First-principles data

LiInAg6O4 [R-3m]; PBEsol (remark: doubtful: the cell and its end members may not have kept one structure); energy of mixing from LiAg3O2 and InAg3O2 in the R-3m structure 28.40 meV/atom